First-principles data

interstitial O in a stack of amorphous HfO2 and amorphous SiO2 between TiN(001) electrodes with 1.7 more O per nm², 4.2 Å from the electrode's outer plane at interface 1 (with the amorphous HfO2), in the amorphous HfO2, 8.6×10¹³ per cm²; HSE06 (remark: one site in one model; the defect moves or rebonds away from this site; includes a wider rearrangement of the stack; another form of the defect shifts it differently; only its sign was checked against measurements); electron barrier shift (positive for an increase in effective work function) 0.10 eV
interstitial F in a TiN(001)/a-Ta2O5/TiN(001) stack with an excess of 5.2 O per nm², 2.0 Å from the electrode's outer plane at interface 1, 8.6×10¹³ per cm²; LAK (remark: one site in one model; only its sign was checked against measurements); electron barrier shift (positive for an increase in effective work function) 0.17 eV
V_O in TiN(001)/m-HfO2(010)/TiN(001) with 7.5 additional O/nm², 4.5 Å from the electrode's outer plane at interface 2, in the monoclinic HfO2, at a site bonded to 4 Hf, 9.4×10¹³ per cm²; LAK (remark: one site in one model; includes a wider rearrangement of the stack; only its sign was checked against measurements); electron barrier shift (positive for an increase in effective work function) -0.62 eV
W on Mo's site in a stack of monoclinic HfO2(010) between Mo(110) electrodes with 5.6 more O per nm², in the electrode's outer plane at interface 1, at a site bonded to 9 Mo + 2 O, 9.4×10¹³ per cm²; PBEsol (remark: one site in one model; only its sign was checked against measurements); electron barrier shift (positive for an increase in effective work function) -0.02 eV